DFT results

aluminium nitride (AlN), Sr replacing Al, charge 0, spin 1/2, about Cs symmetry, nucleus: N with 3 Al at 1.90 to 1.93 Å and 1 Sr at 2.28 Å, with the most spin / hybrid DFT (HSE06) / isotropic hyperfine parameter A_iso of ¹⁴N: 25.4 MHz / axial part b of the ¹⁴N hyperfine interaction (A∥ = a_iso + 2b): 36.2 MHz / ¹⁴N nuclear quadrupole coupling constant: 4.89 MHz / quadrupole asymmetry parameter: 0.03 / Voronoi atomic spin population ρ: 0.754 electrons / atomic s spin population ρs (PAW sphere): 0.019 electrons